Q: What does r2SCAN meta-GGA give for the Cl_i defect in PtAl2 [Fm-3m] (alternative low-energy site, Cl kicks out a host Al atom and occupies its site, coordinated by 4 Pt and 4 Al, 0.41 Å from the nearest ideal Al position, with host Al displaced off-lattice)?
A: The shortest Cl-Pt distance is 2.44 Å and the shortest Cl-Al distance is 2.81 Å.